Ba2Au4AgSi3 (P-4m2), neutral Ag-on-Au antisite (site 2 of 3), 30-atom cell, from the pure elements; WC (remark: doubtful: it includes the strain energy of another functional's geometry); energy of formation: 0.50 eV
RuRh2 (P-3m1), neutral H at an interstitial site, 27-atom cell, Ru-rich growth conditions; DFT (r2SCAN); energy of formation: 0.21 eV
PtNi3Zn4 (Pmmm), neutral H interstitial, 32-atom cell, from the pure elements; TM (remark: doubtful: it includes the strain energy of another functional's geometry); energy of formation: 0.43 eV
TiMo2Si2C5 (P3m1), neutral C vacancy (site 2 of 5), 40-atom cell, chemical potentials of the pure elements; DFT (r2SCAN); energy of formation: 0.79 eV
HfZrAu2Ge4 (P4mm), neutral Zr vacancy, 32-atom cell, from the pure elements; DFT (PBEsol); energy of formation: 3.38 eV
MgHf4S8 (C2/m), neutral Hf vacancy (site 1 of 2), 26-atom cell, from the pure elements; hybrid DFT (HSE06) (remark: doubtful: it includes the strain energy of another functional's geometry); energy of formation: 2.97 eV
Ti2VCN2 (I4mm), neutral C vacancy, 30-atom cell, chemical potentials of the pure elements; DFT (PBEsol); energy of formation: 0.78 eV
Nb2Cr3Al (R-3m), neutral Al antisite on the Cr site, 24-atom cell, chemical potentials of the pure elements; DFT (r2SCAN); energy of formation: -0.32 eV
InGa5P6 (R3), neutral P interstitial, 24-atom cell, from the pure elements; hybrid DFT (HSE06) (remark: doubtful: it includes the strain energy of another functional's geometry); energy of formation: 3.27 eV
Sn2Ge3SeTe4 (Cm), neutral Ge vacancy (site 3 of 3), 30-atom cell, chemical potentials of the pure elements; DFT (r2SCAN) (remark: doubtful: it includes the strain energy of another functional's geometry); energy of formation: 0.08 eV
BaPtGa3 (I4mm), neutral Ga vacancy (4-fold site), 25-atom cell, from the pure elements; hybrid DFT (HSE06) (remark: doubtful: it includes the strain energy of another functional's geometry); energy of formation: 1.39 eV
TiMnO4 (Cccm), neutral Ti antisite on the Mn site, 36-atom cell, chemical potentials of the pure elements; hybrid DFT (HSE06) (remark: doubtful: it includes the strain energy of another functional's geometry); energy of formation: -4.52 eV
Rb2PdI2Br4 (I4/mmm), neutral Br vacancy, 36-atom cell, chemical potentials of the pure elements; DFT (PBEsol); energy of formation: 1.33 eV
Sc3NiGa3Si2 (P31m), neutral Sc vacancy, 27-atom cell, chemical potentials of the pure elements; DFT (LDA) (remark: doubtful: it includes the strain energy of another functional's geometry); energy of formation: 3.13 eV
V6SnGe (Pm-3), neutral Sn vacancy, 32-atom cell, chemical potentials of the pure elements; r²SCAN+rVV10; energy of formation: 4.08 eV
Cs3RbCu2P2 (Pm), neutral Cu antisite on the P site (10-fold site), 32-atom cell, chemical potentials of the pure elements; AM05 (remark: doubtful: it includes the strain energy of another functional's geometry); energy of formation: 3.64 eV
Hg2AsCl2 (C2/m), neutral Hg antisite on the Cl site (site 2 of 3), 40-atom cell, chemical potentials of the pure elements; DFT (PBEsol); energy of formation: 1.83 eV
K2BaTa3O9 (P-3m1), neutral Ba interstitial, 30-atom cell, chemical potentials of the pure elements; hybrid DFT (HSE06) (remark: doubtful: it includes the strain energy of another functional's geometry); energy of formation: 5.38 eV
BaLa2O4 (Cmcm), neutral La-on-Ba antisite, 28-atom cell, from the pure elements; WC (remark: doubtful: it includes the strain energy of another functional's geometry); energy of formation: 0.06 eV
TiMo5Al2 (R-3m), neutral Al vacancy, 32-atom cell, chemical potentials of the pure elements; r²SCAN+SOC (remark: doubtful: it includes the strain energy of another functional's geometry); energy of formation: 0.64 eV
Sc2VInN (P4/mmm), neutral N vacancy, 30-atom cell, chemical potentials of the pure elements; DFT (r2SCAN); energy of formation: 4.21 eV
GaBP2 (P-4m2), neutral H at an interstitial site, 32-atom cell, chemical potentials of the pure elements; DFT (PBEsol); energy of formation: 1.28 eV
Y2Pt3AlSi4 (P-4m2), neutral N at an interstitial site, 30-atom cell, chemical potentials of the pure elements; DFT (PBEsol); energy of formation: 0.17 eV
Sc8Bi3AsTe4 (R-3m), neutral Bi antisite on the Te site (site 2 of 2), 32-atom cell, chemical potentials of the pure elements; DFT (PBEsol); energy of formation: 0.93 eV
AlBN2 (R3m), neutral B-on-Al antisite, 52-atom cell, from the pure elements; DFT (r2SCAN); energy of formation: 0.27 eV
Nb8Pd (I4/mmm), neutral N interstitial, 27-atom cell, Pd-rich; DFT (r2SCAN); energy of formation: -2.17 eV
CrI3 (P-31m), neutral H at an interstitial site, 24-atom cell, Cr-rich growth conditions; r²SCAN+D3(BJ); energy of formation: 1.25 eV
Mg6Sn5Bi (C2/m), neutral Sn vacancy (site 1 of 3), 24-atom cell, from the pure elements; DFT (PBEsol); energy of formation: 0.76 eV
Sc2Rh4Pt2B (I4/mmm), neutral Rh antisite on the Pt site, 36-atom cell, chemical potentials of the pure elements; rev-vdW-DF2 (remark: doubtful: it includes the strain energy of another functional's geometry); energy of formation: 0.50 eV
InAl3P2As2 (P-4m2), neutral Al vacancy (next to 4 P), 32-atom cell, chemical potentials of the pure elements; DFT (LDA) (remark: doubtful: it includes the strain energy of another functional's geometry); energy of formation: 4.87 eV
Cr2Ti2NbN5 (I4mm), neutral N vacancy (next to 1 Cr, 4 Nb and 1 Ti), 50-atom cell, chemical potentials of the pure elements; DFT (PBEsol) (remark: not the ground state); energy of formation: 1.57 eV
MnFe5Pd3Ni3 (Cm), neutral Ni vacancy (site 3 of 3), 36-atom cell, chemical potentials of the pure elements; DFT (r2SCAN); energy of formation: 1.86 eV